DFT results

W(CO)6 on a distorted clean cubic TaN(100) surface, coverage 0.65 × 10¹⁴ cm⁻², molecular state by vdW-DF2 (remark: may include a relaxation of the slab itself; the thin slab distorts; the surface is metastable, as it has a lower form) → min. d(C–Ta), adsorbate C to surface Ta 2.06 Å